Ga2Zn3CdAg2S8 (P1) by DD-RSH-CAM => theoretical widest gap near the Fermi level 3.249 eV, theoretical gap between filled and empty levels 3.249 eV
β-cristobalite silicon(IV) oxide (I-42d) by DFT (PBEsol) (remark: doubtful) => lattice constant a 4.967 Å [measured: a = 5.07, c = 7.17 Å (β-cristobalite)]
Pt2VS4Te2 (C2/m) by HSE06+D3(BJ) => theoretical band gap 0.00 eV
TiIrP (P-62m) by PET-OMat-S (machine-learned potential) => energy of formation -0.99 eV per atom
In6Pd2Rh (P-3m1) by DFT (PBEsol) => theoretical band gap 0.00 eV
SnAgFrF6 (P312) by DFT (PBEsol) => energy of formation -2.26 eV per atom
caesium hexachloroplumbate(IV) (P-3m1), (10-10) slab, 12.6 Å slab by DFT (PBEsol) => surface energy 0.10 J/m²
ordered Sn0.6Ge0.4 (Cm) by mBEEF => density of states within about 0.4 eV of the Fermi level 0.080 states/eV per atom
Zr3Hf2S7Se3 (Cm) by r2SCAN+rVV10 (remark: doubtful) => mean electron mass 0.63 electron masses
Ca2MgRuO6 (C2/m), neutral Mg-on-Ru antisite, 40-atom cell, from the pure elements by HSE06 hybrid DFT (remark: doubtful: it includes the strain energy of another functional's geometry) => defect formation energy 3.84 eV
AgPt4La (F-43m) by r2SCAN meta-GGA => density of states within about 0.4 eV of the Fermi level 0.564 states/eV per atom
alpha-zirconium(II) iodide (P21/m), nanosheet, 2 layers thick by rVV10 => hole mass (harmonic mean over directions) 0.953 m_e
MgHfIr2 (Fm-3m) by PET-OMat-S (machine-learned potential) => energy of formation -0.82 eV per atom
(010) SnPbSSe surface (P21/m), 8.4 Å slab by r2SCAN meta-GGA => surface energy 0.14 J/m²
SnPbTe2 (Amm2), Ga_Sn, 1/6 substitution by optB88-vdW => substitution energy 0.45 eV
Pt3CaP (Pm), Vac_P^0, 30-atom supercell by HSE06 hybrid DFT => density of states within about 0.4 eV of the Fermi level 0.268 states/eV per atom
Rh3Ir3Sc2B4 (P2/m), Co_Rh (site 1 of 3), 1/6 substitution by DFT (PBEsol) => substitution energy 0.27 eV
Al7Ga7O13F (R3) by HSE06 hybrid DFT => density of states within about 0.4 eV of the Fermi level 0.089 states/eV per atom
MnPbBr4 (P2/m) by r2SCAN+rVV10 (remark: doubtful) => hole mass (harmonic mean over directions) 1.463 m_e
Co3Si, thin (100)-oriented layer, ~8 Å thick, outermost Co replaced by Fe by r2SCAN meta-GGA (remark: doubtful: the cells may differ in a second way, such as a distortion that only some of them made, so their differences needn't come from the stated change) => work function 4.53 eV
MnMg2I6, Vac_I^0 in a sheet, 36-atom supercell by r2SCAN meta-GGA => net spin moment of the cell 19 μB, largest spin moment on one atom 4.519 μB
Sr3Cu2O5 (Immm) by vdW-DF-cx => density of states within about 0.2 eV of the Fermi level 0.233 states/eV per atom
Sn3CoFe2 (Cmmm) by optPBE-vdW => density of states within about 0.4 eV of the Fermi level 1.041 states/eV per atom, spin polarisation near the Fermi level -44.58 %, largest spin moment on one atom 1.693 μB
(001) InRbPo surface (Cmcm), 8.3 Å slab by r2SCAN meta-GGA => theoretical smallest direct gap 1.159 eV